DFT results

Compound	Space group	System	Method	Remark	Result	experiment
Sn2ZrF8	C2/m	-2.4% biaxial strain in the (001) plane	HSE06+BSE	-	E_b^exc of the direct-exciton ground state 0.930 eV; lowest dipole-allowed exciton energy 4.143 eV; index of refraction at 589 nm (excitons included) 1.901	-
Sn2AuPd2	P3m1	under 3 GPa pressure	HSE06	without LO-TO splitting	highest optical phonon frequency at Γ 216 cm^-1	-
Ga2Mg2BaLi2	R-3m	-	HSE06	without LO-TO splitting	highest optical phonon frequency at Γ 355 cm^-1	-
Ga2B2AsSb3	R3m	-	HSE06	-	cell volume per atom 22 Å^3/atom	-
In4HgSeTe2	P2/m	at 4 GPa	r2SCAN	-	computed E_gap 0.0 eV	-
Pb2Pd	I4/mcm	-	r2SCAN+SOC	-	electronic density of states near the Fermi level (within about 0.2 eV) 0.490 states/eV per atom	-
Zn2Hg2CdS5	I-4m2	-	MACE-MPA-0 (machine-learned potential)	without LO-TO splitting	highest optical phonon frequency at Γ 278 cm^-1	-
rhombohedral bismuth	-	(11-20)-plane biaxial strain: +0.8%	HSE12	-	computed E_gap 0.0 eV	unstrained Bi (R-3m): smallest direct gap = 0.01 eV (semimetal, gap at L point, approximate)
Ag2LaGeSi	I4mm	(001)-plane biaxial strain: -1.2%	r2SCAN	-	cell volume per atom 20 Å^3/atom	-
SrCo2B2N	I4/mmm	at 5 GPa	PBEsol	without LO-TO splitting	highest optical phonon frequency at Γ 1174 cm^-1	-
Hf2CuAl	Amm2	-	PBEsol	-	computed E_gap 0.0 eV	-
InMgSrLa	F-43m	-	vdW-DF-cx	doubtful: it includes the strain energy of another functional's geometry	formation energy -0.3 eV/atom	-
MgZn3Se2Te2	P3m1	-	SevenNet-0 (machine-learned potential)	-	stiffness matrix element C44 13.72 GPa; Poisson's ratio from the Hill-averaged bulk and shear moduli 0.338; longitudinal sound velocity v_l (polycrystalline) 3.760 km/s; aggregate shear-wave velocity V_S 1.858 km/s; Debye temperature derived from elastic moduli 205.3 K	-
WTaCSe2	P3m1	-	rVV10	-	electronic density of states near the Fermi level (within about 0.2 eV) 0.389 states/eV per atom; polycrystalline shear modulus in the Voigt-Reuss-Hill approximation 41.57 GPa; Young's modulus E in the Hill approximation 104.4 GPa; stiffness matrix element C11 214.8 GPa; stiffness matrix element C12 62.38 GPa; stiffness matrix element C13 25.92 GPa	-
SbAsS2F2	Pmn21	-	HSE06+D3(BJ)	-	computed E_gap 2.1 eV	-
Al2Ag2S2TeSe	P1	-	r2SCAN	-	formation energy -0.7 eV/atom	-
FrCs4HBr4	I4/m	+1.5% uniaxial strain along [100]	HSE06	-	computed minimum direct band gap 4.071 eV; strain-induced change in total energy 0.525 meV per atom; longitudinal stress in uniaxial tension (+) or compression (−) 0.225 GPa	-
AlGaInP3	P3m1	-	MACE-MPA-0 (machine-learned potential)	-	polycrystalline shear modulus in the Voigt-Reuss-Hill approximation 38.11 GPa; Young's modulus E in the Hill approximation 98.78 GPa; stiffness matrix element C11 136.8 GPa; stiffness matrix element C12 52.79 GPa; stiffness matrix element C13 47.22 GPa; stiffness matrix element C33 158.7 GPa	-
Ru5CoTa2	I4/mmm	-	LDA	-	electronic density of states near the Fermi level (within about 0.4 eV) 1.075 states/eV per atom; mixing energy relative to TaCo3 and TaRu3 in the Pm-3m structure 21.78 meV per atom	-
PtSbTe	Pmn21	-	PET-OMat-S (machine-learned potential)	-	lowest zone-centre optic mode frequency (negative when imaginary) 53.46 cm^-1	-
B20 NiSi	P213	+1.2% uniaxial strain along [111]	r2SCAN	-	electronic density of states near the Fermi level (within about 0.2 eV) 0.312 states/eV per atom; strain-induced change in total energy 1.077 meV per atom; longitudinal stress in uniaxial tension (+) or compression (−) 2.408 GPa	-
CsPbBiCl6	P312	-	LDA	doubtful: it relaxed to a cell whose proportions differ from the given one's by over 8%	cell volume per atom 34 Å^3/atom	-
Ga2In2N3Sb	R3m	under 8 GPa pressure	HSE06	-	cell volume per atom 16 Å^3/atom	-
In4AgNi	P4/mmm	under 3 GPa pressure	PET-OMat-S (machine-learned potential)	-	cell volume per atom 21 Å^3/atom	-